DFT results

## Imm2 Cu2GeTe3(010) on I41/amd Mo2N(001)
r2SCAN+rVV10 results
ideal work of separation (W_sep): 1.59 J/m²
shortest film–substrate distance: 1.97 Å
Φ(Cu2GeTe3) − Φ(Mo2N): 0.850 eV

## orthorhombic La2ZnO4(111) surface (Cmce, no. 64)
DFT-r2SCAN results
surface energy: 0.9 J/m²

## TmTl(100) on a CuInS2(110) substrate
r2SCAN+rVV10 results
shortest film–substrate distance: 2.50 Å
interfacial dipole shift: -1.28 eV

## In0.6875Al0.125Ga0.1875As0.125P0.875/In0.6875Al0.3125As on In0.625Al0.375As(001)
HSE06+SOC results
electron barrier from In0.6875Al0.125Ga0.1875As0.125P0.875 into In0.6875Al0.3125As: -0.193 eV
hole barrier from In0.6875Al0.125Ga0.1875As0.125P0.875 into In0.6875Al0.3125As: -0.163 eV
calculated band gap Eg of In0.6875Al0.125Ga0.1875As0.125P0.875: 1.35 eV
calculated band gap Eg of In0.6875Al0.3125As: 0.990 eV

## RbF(100) on an AlInN2(100) [wurtzite (11-20)] substrate
r2SCAN+rVV10 results
ideal work of separation (W_sep): 1.09 J/m²
shortest film–substrate distance: 1.90 Å
interfacial dipole shift: -5.84 eV

## Al0.1875Ga0.8125N/In0.1875Al0.125Ga0.6875N on Al0.1875Ga0.8125N(10−10)
HSE06+SOC results
remark: this method failed a lab check: barrier for holes
hole barrier from Al0.1875Ga0.8125N into In0.1875Al0.125Ga0.6875N: -0.243 eV

## ZnCdSe (Zn content 68.75%)/Zn0.8125Cd0.1875S0.25Se0.75 heterostructure, pseudomorphic on Zn0.75Cd0.25Se(001)
HSE06+SOC results
electron barrier from Zn0.6875Cd0.3125Se into Zn0.8125Cd0.1875S0.25Se0.75: 0.141 eV
hole barrier from Zn0.6875Cd0.3125Se into Zn0.8125Cd0.1875S0.25Se0.75: 0.0879 eV
calculated band gap Eg of Zn0.6875Cd0.3125Se: 1.91 eV
calculated band gap Eg of Zn0.8125Cd0.1875S0.25Se0.75: 2.14 eV

## hexagonal Si3N4(10-10) deposited on ZnSnP2(110)
r2SCAN+rVV10 with HSE06 band edges results
hole barrier from Si3N4 into ZnSnP2: -1.62 eV
electron barrier from ZnSnP2 into Si3N4: 2.45 eV

## P63/mmc BN(0001) on P-3m1 MgI2(0001)
r2SCAN+rVV10 results
ideal work of separation (W_sep): 0.263 J/m²
shortest film–substrate distance: 3.67 Å
interfacial dipole shift: -0.102 eV

## amorphous Ca0.5La0.5O0.76N0.33/4H-SiC
dielectric-dependent PBE0 results
remark: a learned potential made the glass
calculated forbidden gap width of the dielectric: 2.66 eV

## C2/m BiSe2(100) on Fd-3m Ge(100)
r2SCAN+rVV10 with HSE06 band edges results
hole barrier from BiSe2 into Ge: -0.500 eV
electron barrier from Ge into BiSe2: -0.227 eV

## NbSe3(001) on a FeSe2(010) substrate
r2SCAN+rVV10 results
shortest film–substrate distance: 2.52 Å

## Pb(111) on a TiO2(100) (P42/mnm) substrate
r2SCAN+rVV10 results
remark: this method failed a lab check: work of separation
ideal work of separation (W_sep): 0.534 J/m²

## LaOBr/SnS van der Waals heterostructure
r2SCAN+rVV10 with HSE06 band edges results
electron barrier from SnS into LaOBr: 0.537 eV

## Cu2HgSiSe4(110) deposited on RbHoSe2(10-11)
r2SCAN+rVV10 with HSE06 band edges results
remark: 4f levels left out
hole barrier from Cu2HgSiSe4 into RbHoSe2: 0.340 eV
electron barrier from RbHoSe2 into Cu2HgSiSe4: -1.18 eV

## Ge(100) on a tetragonal ZrO2(001) substrate
r2SCAN+rVV10 results
ideal work of separation (W_sep): 0.930 J/m²
shortest film–substrate distance: 1.92 Å
interfacial dipole shift: 0.306 eV

## Ni2Ge(001)/LiC(101) Schottky contact
r2SCAN+rVV10 with HSE06 band edges results
remark: this method failed a lab check: a barrier's change between two metals on one substrate
ΦBn: 1.07 eV
ΦBp: 3.57 eV

## Zr3Al3C5(0001) on a monoclinic Al2O3(100) substrate
r2SCAN+rVV10 results
shortest film–substrate distance: 1.97 Å
interfacial dipole shift: 1.18 eV

## R-3m KNdS2(10-14) on F-43m GaAs(110)
r2SCAN+rVV10 with HSE06 band edges results
remark: 4f levels left out
hole barrier from KNdS2 into GaAs: -0.973 eV
electron barrier from GaAs into KNdS2: 0.794 eV

## WN(0001)/Ag2ZnSiS4(010) Schottky contact
r2SCAN+rVV10 with HSE06 band edges results
remark: this method failed a lab check: a barrier's change between two metals on one substrate
ΦBn: 0.810 eV
ΦBp: 2.17 eV

## BaHCl(001) deposited on CuGaS2(110)
r2SCAN+rVV10 with HSE06 band edges results
hole barrier from BaHCl into CuGaS2: -1.23 eV
electron barrier from CuGaS2 into BaHCl: 1.02 eV

## Hf3Te2(001) on a cubic ZrO2(111) substrate
r2SCAN+rVV10 results
remark: this method failed a lab check: work of separation
ideal work of separation (W_sep): 0.352 J/m²

## VB2(10-12) on a TiB2(10-12) substrate, fit 4
r2SCAN+rVV10 results
ideal work of separation (W_sep): 7.65 J/m²
shortest film–substrate distance: 1.75 Å
Φ(VB2) − Φ(TiB2): 1.63 eV

## Fm-3m Ir(100) on I4/mmm Ba2ZnN2(001), fit 2
r2SCAN+rVV10 results
shortest film–substrate distance: 3.32 Å
interfacial dipole shift: 4.04 eV